Simulation summary

HSE06 gives K3BeZr6Cl15 (C2/c) a computed least direct gap of 1.63 eV and a computed band gap with spin-orbit coupling of 1.60 eV. HSE06 predicts that Cs2Y2SeS3 (P3m1) has a computed least direct gap of 3.51 eV, a computed band gap with spin-orbit coupling of 2.62 eV and a computed least direct gap with spin-orbit coupling of 3.46 eV. HSE06 gives KCuPu2Te4 (Cmcm) a computed least direct gap of 1.43 eV. HSE06 gives C6HOF5 (P21/c) a computed least direct gap of 4.56 eV and a computed band gap with spin-orbit coupling of 4.46 eV.